Computed values

With HSE, we obtain for LaUO$_4$ (R$\bar{3}$m) a calculated band gap of 2.83 eV.
With r²SCAN+U+rVV10, we obtain for Tl$_3$Mn$_2$SnBr$_9$ (P$\bar{3}$m1) a distance to the next valence band of its spin of 0.90 eV.
Calculations on Zr2Ni9Al (P4/mmm) with r²SCAN yield a magnetisation of 0.036 T and a spin polarisation at Fermi level of -76 %.
With r²SCAN, we obtain for BaTi$_4$S$_8$ (R$\bar{3}$m) (remark: metallic, and in good metals electrons carry most of the heat) a bulk over shear modulus of 1.56, a longitudinal sound speed of 5.03 km/s, a transverse sound speed of 2.96 km/s, a mean sound speed of 3.28 km/s, a Debye temperature of 338 K and a minimum lattice thermal conductivity of 0.73 W/(m K).
Calculations on Rb$_2$Zn$_3$PuF$_{12}$ (C2/m) with r²SCAN+U yield an other spins edge below the valence band top of 0.00 eV and an other spins edge above the conduction band bottom of 1.03 eV.
Calculations on BaEr2CoO5 (Immm) with HSE (remark: 4f moments left out) yield a sizes of the largest moments within atomic spheres (Co) of 2.46 μB.
Calculations on VMnGa (P6$_3$/mmc) with r²SCAN yield a formation energy of -0.29 eV per atom.
With r²SCAN, we obtain for Th2Zn17-type Y$_2$Fe$_{17}$ a mean Bader charge (Y) of 1.66 e and a mean Bader charge (Fe) of -0.20 e.
With r²SCAN, we obtain for CaPrO(BO$_3$) (Pnma) an electron density of states mass of 0.63 m_e, an effective density of conduction states at 300 K of 1.3e+19 per cm³, a distance to the next conduction band of 0.27 eV, a hole mass of 1.9 m_e, a hole density of states mass of 2.1 m_e and an effective density of valence states at 300 K of 7.6e+19 per cm³.
With r²SCAN, we obtain for Au$_6$SnSb (I4/mmm) a colour CIELAB (L*) of 86, a colour CIELAB (a*) of -1, a colour CIELAB (b*) of 1 and a colour CIELAB (C*) of 2.
Calculations on Rb$_6$MoP$_4$ (P6$_3$mc) with r²SCAN yield a r2SCAN gap without the coupling of 0.78 eV.
With GW (G0W0 from r²SCAN), we obtain for Y$_3$ScO$_6$ (Ia$\bar{3}$) a calculated band gap of 5.91 eV.
Calculations on Ti$_3$TaFe$_2$ (P4/mmm) with r²SCAN yield a colour CIELAB (L*) of 78, a colour CIELAB (a*) of 1, a colour CIELAB (b*) of 1 and a colour CIELAB (C*) of 1.
With r²SCAN, we obtain for SrGaH$_4$I (C2/m) an electron mass (along b) of 0.58 m_e, an electron mass (at 28° from the normal to the ab plane) of 0.63 m_e and an electron mass (at 2° from [10−1]) of 1.9 m_e.
Calculations on Ca6Rh2Pt (Immm) with r²SCAN yield an interband ε2 (3 eV) of 8.2 and an interband ε2 (5 eV) of 3.9.
Calculations on Na3RuH7 (P42/mnm) with r²SCAN shifted to the HSE06 gap yield an onset of direct absorption at 1 per μm of 4.87 eV, a calculated onset above band gap of 0.87 eV, an onset of direct absorption at 10 per μm of 5.94 eV, a direct absorption at 589 nm of 0.00 per μm and an efficiency of an ideal solar cell 0.5 μm thick by direct absorption of 0.0 %.
Calculations on K3InF6 (Pn-3) with r²SCAN yield a calculated least direct gap of 6.40 eV.
Calculations on Ca2IrAg (P4/mmm) with r²SCAN yield a mean Bader basin volume (Ca) of 13.4 Å³, a mean Bader basin volume (Ir) of 30.4 Å³ and a mean Bader basin volume (Ag) of 30.9 Å³.
With r²SCAN+U+rVV10 shifted to the HSE06 gap, we obtain for FeUI$_6$ (C2/m) a refractive index at long wavelengths of 2.11, an electronic permittivity of 4.47, a refractive index at 589 nm of 2.21, a birefringence at long wavelengths of 0.123, a birefringence at 589 nm of 0.159 and an onset of direct absorption at 1 per μm of 2.66 eV.
Calculations on K$_2$FeC$_4$O$_4$ (Fddd) with r²SCAN with spin–orbit coupling yield a valence spin splitting of 0.00 meV, a valence spin splitting coefficient α of 0.00 eV Å, a conduction spin splitting of 0.00 meV and a conduction spin splitting coefficient α of 0.00 eV Å.
With r²SCAN+rVV10, we obtain for CuAl$_5$Te$_8$ (C2) an elastic constant (C11) of 73.6 GPa, an elastic constant (C12) of 29.0 GPa, an elastic constant (C13) of 11.1 GPa, an elastic constant (C22) of 57.0 GPa, an elastic constant (C23) of 28.7 GPa and an elastic constant (C33) of 73.1 GPa.
Calculations on Na$_2$ZrSb$_2$Se$_6$ (C2/m) with r²SCAN+rVV10 yield a quadrupole coupling size (Zr) of 13.7 MHz, a highest NQR line (Zr) of 4.09 MHz, a field gradient Vzz (Sb) of 3.21 ×10²¹ V/m², a field gradient's asymmetry (Sb) of 0.40, a quadrupole coupling size (Sb) of 42.1 MHz and a highest NQR line (Sb) of 12.3 MHz.
Calculations on C$_7$H$_5$FN$_3$S$_4$ (P$\bar{4}$2$_1$m) with r²SCAN+rVV10 yield a net magnetic moment of 0.05 μB per atom.
With r²SCAN+rVV10, we obtain for La3RuBi (Pnma) a resistivity times mean free path along worst axis of 126 ×10⁻¹⁶ Ω m².